Simulation summary

1. Sr3(AsO4)2 (R-3m), (0001) surface: HSE06, as a correction to r2SCAN electron affinity by HSE06 -0.48 eV, ionisation energy by HSE06 at the most stable face 5.68 eV
2. HfTa11Si24 (C2), (130) surface: DFT (r2SCAN) surface energy 2.29 J/m2